GGA-PBEsol run on HfTiWAl2Ga (space group Cm), 1 + 1 superlattice finished: formation energy from the elements = -0.3 eV atom⁻¹
PET-MAD-S 1.6 (machine-learned potential) run on Sr2Mg4CuAu (space group Amm2), 1 + 1 superlattice finished: formation energy from the elements = -0.3 eV atom⁻¹
revTPSS run on LaYMgGa (space group P4mm) (remark: doubtful: it includes the strain energy of another functional's geometry) finished: formation energy from the elements = -0.4 eV atom⁻¹
optPBE-vdW run on BaHOBr (space group P6_3mc) finished: formation energy from the elements = -2.2 eV atom⁻¹
LDA run on Hf2Zr2RuRh3 (space group Amm2), 1/1 SL (remark: doubtful: it includes the strain energy of another functional's geometry) finished: formation energy from the elements = -0.8 eV atom⁻¹
WC run on Mg2LiY (space group P4/mmm), 1/1 SL finished: formation energy from the elements = -0.1 eV atom⁻¹
r²SCAN run on YTaN2 (space group P6_3/mmc) finished: formation energy from the elements = -1.7 eV atom⁻¹
r²SCAN run on BaSrMg2P2H2 (space group P3m1), 1/1 SL finished: formation energy from the elements = -0.9 eV atom⁻¹